hexagonal boron nitride with substitutional carbon at B(0,0), B(1,-1), B(2,0), N(-1,-1), N(0,0) and N(1,-1), oxygen at N(-1,-2) and beryllium at B(0,-1) under an applied strain of (−1%, −1%) | r2SCAN Berry phase and orbital centroids | Stark dipole: 26.2 D